* CsAlH₂ (Cmcm, #63): LAK (remark: doubtful: it includes the strain energy of another functional's geometry) enthalpy of formation -0.30 eV/atom